First-principles data

| crystal | symmetry | case | theory | remark | calculated band gap [eV] |
|---|---|---|---|---|---|
| trigonal Na3InCl6 | P-31c | (0001) surface, 12.4 Å film | mTASK | - | 5.79 |
| SnAs | R3m | 2D slab, layer count 1 | HSE06+D3(BJ) | - | 1.87 |
| (010) NiV2O6 surface | Amm2 | film 10.7 angstroms in thickness | HSEsol | - | 2.69 |
| SnH2F2 | P21 | 2D slab, layer count 1 | HSEsol | - | 5.28 |
| (10-10) CaPd2Sn surface | P63/mmc | film 11.8 angstroms in thickness | DFT (r2SCAN) | - | 0.00 |
| (110) CrTiZrN3 surface | I4mm | film 4.3 angstroms in thickness | HSE12 | - | 0.00 |
| (10-11) CoCu surface | R-3m | film 8.5 angstroms in thickness | hybrid DFT (HSE06) | - | 0.00 |
| (11-20) Hf2ZnC surface | R-3m | film 6.5 angstroms in thickness | hybrid DFT (HSE06) | - | 0.00 |
| Rb2HOBr | P21/m | - | DFT (r2SCAN) | - | 4.04 |
| ReSTe | P-1 | 2D slab, 2L | HSE06+D3 | - | 1.59 |
| CuAuLi8 | I41/a | - | HSEsol+SOC | - | 0.00 |
| (11-20) Hf2AlC MAX phase surface | P63/mmc | film 6.5 angstroms in thickness | hybrid DFT (HSE06) | - | 0.00 |
| VRh8 | - | slab cut parallel to the (100) plane, approx. thickness: 8 Å, orientation: {110} (parent cubic basis), substitution: Ir for outermost Rh | hybrid DFT (HSE06) | - | 0.00 |
| (11-20) ordered K0.5Na0.5CdSb surface | P-3m1 | film 7.2 angstroms in thickness | hybrid DFT (HSE06) | doubtful | 0.57 |
| ordered Hf0.6Ti0.4S0.4Se1.6 | C2/m | - | HSE06+D3(BJ) | - | 0.66 |
| Tl2Se5 | - | slab cut parallel to the (010) plane, thickness ~12 Å, Te replacing the outermost Se atoms | DFT (PBEsol) | doubtful: the gap is so narrow that the bands may be crossed or inverted | 0.08 |
| Tl2HgBr4 | C2/m | - | AM05 | doubtful: it relaxed to a cell whose proportions differ from the given one's by over 8% | 2.05 |
| Sr4Po3S | Pm-3m | - | RS-DDH | - | 2.73 |
| ordered Na0.125Li0.875 | Im-3m | - | hybrid DFT (HSE06) | - | 0.00 |
| Rb4SeTe | R-3m | (11-20) surface, 11.6 Å film | DFT-LDA | - | 1.18 |
| ordered MoSe0.25S0.5Te1.25 | Cm | - | HSE06@PBE | - | 0.85 |
| CaWO4 | I41/amd | (100) surface, 7.4 Å film | HISS | - | 6.99 |
| (110) Hf3RhCu2 surface | P4/mmm | film 9.2 angstroms in thickness | DFT (PBEsol) | - | 0.00 |
| (101) Mo2Ni surface | I4/mcm | film 5.5 angstroms in thickness | DFT (PBEsol) | - | 0.00 |
| (010) Pb2CdSSe2 surface | Imm2 | film 8.9 angstroms in thickness | HSE12s | - | 1.37 |
| MgHf4InN2 | P-6m2 | (11-20) surface, 8.0 Å film | hybrid DFT (HSE06) | - | 0.00 |
| (100) ordered Zr0.5Ti1.5VC3 surface | C2/m | film 13.7 angstroms in thickness | hybrid DFT (HSE06) | - | 0.00 |
| (010) Yb2OS2 surface | P21/c | film 13.4 angstroms in thickness | DFT (PBEsol) | 4f levels left out | 2.40 |
| Sc4TiIr5 | P4/mmm | - | HSEsol | - | 0.00 |
| Ag5Cu3 | C2/m | - | r2SCAN+D3(BJ)-ATM | - | 0.00 |
| (110) TiMnCoGe surface | F-43m | film 4.1 angstroms in thickness | DFT (r2SCAN) | doubtful | 0.00 |
| (11-20) CuZnOS surface | P3m1 | film 8.3 angstroms in thickness | DFT (PBEsol) | - | 0.00 |